{"formula": "bcc Mo Σ3 (112)[1-10] symmetric tilt grain boundary containing Nb solute", "case": "solute coverage of one atom per 0.73 nm²", "xc": "PBEsol", "remark": "the same calculation in r2SCAN missed its lab check", "segregation energy from a substitutional site in bulk Mo (negative if bound) (most stable site) [eV]": 0.05}